With BLYP, we obtain for bcc tantalum a DOS within ~0.2 eV of E_F of 1.458 states/eV per atom and an average Fermi velocity of 5.616 10⁵ m/s.
With DFT-PBEsol, we obtain for Pd2Si (P-62m) a DOS within ~0.2 eV of E_F of 0.196 states/eV per atom.
With DFT-PBEsol, we obtain for the (10-10) PdMgO2 surface (No. 166) (4.4 Å thick film) a DOS within ~0.2 eV of E_F of 0.700 states/eV per atom.
Calculations on the (111) Al3Rh surface (No. 221) (8.9 Å thick film) with DFT-PBE yield a DOS within ~0.2 eV of E_F of 0.399 states/eV per atom.
Calculations on the (101) dicobalt boride surface (No. 140) (8.1 Å thick film) with DFT-PBE yield a DOS within ~0.2 eV of E_F of 1.189 states/eV per atom, a spin polarisation of the electronic states near the Fermi level of -57.77 % and a largest local magnetic moment (spin contribution) of 1.286 μB.
Calculations on the (001) FeB-type titanium monosilicide surface (No. 62) (4.9 Å thick film) with DFT-PBEsol yield a DOS within ~0.2 eV of E_F of 1.150 states/eV per atom.
With DFT (LDA), we obtain for the (110) L10 FePt surface (9.5 Å thick film) a DOS within ~0.2 eV of E_F of 0.954 states/eV per atom, a spin polarisation of the electronic states near the Fermi level of -46.31 % and a largest local magnetic moment (spin contribution) of 2.978 μB.
With DFT-PBEsol, we obtain for the (100) surface of WTiO4 (Pmma) (3.9 Å film) a DOS within ~0.2 eV of E_F of 0.195 states/eV per atom.
With PW91, we obtain for the (100) FeNi3 surface (No. 59) (8.0 Å thick film) a DOS within ~0.2 eV of E_F of 1.017 states/eV per atom, a spin polarisation of the electronic states near the Fermi level of -68.82 % and a largest local magnetic moment (spin contribution) of 2.918 μB.
With DFT-PBE, we obtain for Cu5Ni2 (No. 12) a DOS within ~0.2 eV of E_F of 0.503 states/eV per atom.
With rev-vdW-DF2, we obtain for the (10-10) Al2Ru6Nb3Ti surface (No. 164) (3.8 Å thick film) a DOS within ~0.2 eV of E_F of 0.879 states/eV per atom.
Calculations on a thin (110)-oriented layer of hafnium carbide (approx. thickness 14 Å, Nb instead of the outermost Hf) with DFT-PBEsol (remark: doubtful) yield a DOS within ~0.2 eV of E_F of 0.330 states/eV per atom.
With DFT-PBEsol, we obtain for the (010) CuCoSi2 surface (No. 26) (5.7 Å thick film) a DOS within ~0.2 eV of E_F of 0.631 states/eV per atom.
Calculations on the (110) Heusler AlAu2Mn surface (9.0 Å thick film) with PW91 yield a DOS within ~0.2 eV of E_F of 0.450 states/eV per atom, a spin polarisation of the electronic states near the Fermi level of -29.37 % and a largest local magnetic moment (spin contribution) of 4.382 μB.
With DFT-PBE, we obtain for a thin (010)-oriented layer of WNbO4 (approximately 11 Å in thickness, {110}-oriented with respect to the parent tetragonal axes) a DOS within ~0.2 eV of E_F of 0.479 states/eV per atom.
Calculations on the (110) surface of TaNbC2 (P4/mmm) (6.7 Å film) with PBE+SOC (remark: doubtful) yield a DOS within ~0.2 eV of E_F of 0.399 states/eV per atom.